Calculated properties

Compound & System & Functional & Remark & Log10 of the rate constant of desorption of the gaseous product in s⁻¹ (250 °C) & Log10 of the reaction probability per collision (250 °C) \\
\hline
a-SiO$_2$ (4.1 OH/nm²) & reaction O-H* + Ru(EtCp)2 → O-Ru(EtCp)* + EtCpH (Ru(EtCp)2 = bis(ethylcyclopentadienyl)ruthenium) at a full inhibitor layer of 2,2,6,6-tetramethyl-3,5-heptanedione (enol) (bound by Hthd + OH* → C11H19O2* + H2O; 1.4 per nm²), supercell area 1.45 nm², p$_{gas}$ = 10 Pa & transition-state theory on r2SCAN+rVV10 & not checked against measurements; one patch of a glass that a learned potential made; the reference layer relaxed to a lower form; the slab has a lower form; with estimated vibrations & 5.2 & -31.9 \\